First-principles data

amorphous In-Ga-Zn oxide (In:Ga:Zn = 1:3:6), Zn atom (bonded to 3 O; to 4 O without the defect; 3.70 Å from the defect) at an O vacancy (charge 0; the missing O was bonded to 2 Ga and 1 Zn; nearest metals Ga at 1.5 Å, Ga at 1.6 Å, Zn at 2.4 Å, Ga at 3.3 Å and Zn at 3.5 Å) | LAK on r²SCAN geometries (remark: such values missed their lab check; a learned potential made the glass) | ⁶⁷Zn quadrupolar coupling constant C_Q: 55.0 MHz